Calculated properties

| crystal | system | method | perpendicular kinetic energy E_⊥ of SiF at 109.4 fs [eV] | perpendicular kinetic energy E_⊥ of SiF at 135.55 fs [eV] |
|---|---|---|---|---|
| initially bare Si(100), with buckled dimers (p(2×2)), then modified (added F: 5.1 per nm²) | recoil ejection of SiF from the surface, kick along the outward normal to the group SiF as a whole, which has 3 Si-Si bonds to the surface and whose Si lies 1.51 Å below the highest atom, 1.18 nm² cell at 0 K, one trajectory after a recoil of 8.243 eV | r²SCAN molecular dynamics | 0.83 | 0.59 |